Task: estimate the PBEsol result for MgZn4S3Te2 [I-4m2].
Answer: elastic Debye temperature θD 256.3 K